DFT results

Compound	Case	Theory	Remark	Interatomic F-Sn distance in the activated complex (bond made by the reaction) [Å]	Interatomic C-O distance in the activated complex (bond made by the reaction) [Å]	r(C-F) at the TS, bond broken [Å]	Lower bound on the imaginary frequency of the first-order saddle point [1/cm]
uncovered (110) surface of SnO2 in the rutile structure	ligand transfer O* + COF2 → O-COF* + F*, which hands F to a top Sn atom (originally bonded to 5 O), periodic surface cell, 1.29 nm² in area	r2SCAN+rVV10	sensitive to the slab's thickness; the saddle covers only a later part of the step	2.53	1.36	1.68	295